Simulation summary

crystal	space group	system	method	calculated band gap [eV]
Al2AsSb (11-20) surface	No. 160	10.5 Å slab	DFT-PBEsol	0.42
InN5Sc3Y	No. 8	-	HSE03	1.30